formula & space group & system & experiment & theory & remark & result \\
\hline
CdPtSn2O6 & Cmmm, no. 65 & +1.5% [001] uniaxial strain, lateral dimensions fixed & - & TM & - & density of states within about 0.2 eV of the Fermi level 0.078 states/eV per atom; energy relative to the unstrained cell 1.979 meV/atom; uniaxial stress, positive in tension 3.855 GPa \\
Cs2CdZnP2 & P-6m2 & - & - & r2SCAN & - & hole mass (harmonic mean over directions) 0.189 m_e \\
CsAg2ScP2O8 & P-3m1, no. 164 & - & - & PBEsol & - & shear modulus (Hill average) 37.63 GPa; Young's modulus (Hill average) 98.13 GPa; elastic constant C11 154.5 GPa; elastic constant C12 76.68 GPa; elastic constant C13 58.43 GPa \\
BaHgSe2 & Amm2 & - & - & r2SCAN & - & energy of formation -1.36 eV per atom \\
Pb4SSe2Te & P2/m, no. 10 & - & - & BEEF-vdW & - & calculated smallest direct gap 0.475 eV \\
InAl2Te3 & C2/m & - & - & rVV10 & - & volume 33.6 Å³ per atom \\
CaWO4 & P2/c & - & CaWO4 (I41/a): Young's modulus = 96 GPa; CaWO4 (tetragonal, I41/a): shear modulus = 37.41 GPa (293 K, Hill average of measured adiabatic single-crystal elastic constants), Poisson's ratio = 0.299 (293 K, Hill average of measured adiabatic single-crystal elastic constants), longitudinal speed of sound = 4.697 km/s (293 K, Hill average of measured adiabatic single-crystal elastic constants), transverse speed of sound = 2.472 km/s (293 K, Hill average of measured adiabatic single-crystal elastic constants) & PBEsol & - & shear modulus (Hill average) 34.56 GPa; Young's modulus (Hill average) 91.62 GPa; Poisson's ratio (Hill average) 0.325; longitudinal speed of sound in a polycrystal 4.628 km/s; transverse speed of sound in a polycrystal 2.354 km/s \\
TlNbO3 & P4mm, no. 99 & - & - & MN15-L & - & calculated band gap 2.40 eV \\
Zn2Ge & Fm-3m, no. 225 & - & - & MS-B86bl & - & volume 17.9 Å³ per atom \\
Ta2O5 & Pmmn, no. 59 & uniaxially strained by +2% along [001] & - & r2SCAN & doubtful: two programs disagree under PBEsol & shortest distance from O to its first shell of neighbours 1.824 Å \\
Al2O3 & P63/mmc & - & Al2O3 (corundum, R-3c): thermal conductivity = 0.3 W/(cm K) (in the basal plane, 298 K); Al2O3 (sapphire, R-3c): thermal conductivity = 35 W/(m K) (300 K), thermal conductivity = 40 W/(m K) (single crystal, along c, 298 K) & PBEsol & - & lowest optical phonon at the zone centre (negative if imaginary) 154.0 cm⁻¹; mean lattice thermal conductivity at 300 K 15.87 W/(m K); lattice thermal conductivity across the c axis at 300 K 15.45 W/(m K); lattice thermal conductivity along the c axis at 300 K 16.73 W/(m K); mean lattice thermal conductivity at 300 K with a single isotope of each element 15.89 W/(m K) \\
MgZn3STe3 & R3m, no. 160 & - & - & LDA & - & mean electron mass 0.10 electron masses \\
hexagonal BN & - & under biaxial strain of +2.4% in the (0001) plane & - & r2SCAN+rVV10 & - & strain normal to the (0001) plane -0.105 % \\
Sc2SrSnO6 & R3, no. 146 & at the lattice parameters of Sc2CaSnO6 & - & DD-r2SCANH & - & calculated band gap 6.17 eV \\
TaNb3Se2 & P4mm, no. 99 & under biaxial strain of +3% in the (001) plane & - & LDA & - & calculated band gap 0.00 eV \\
NbPd2Cu & P4/mmm, no. 123 & - & - & PBEsol+SOC & doubtful: a missing or small moment may come from starting with too little spin, or none & largest spin moment on one atom 0.001 μB \\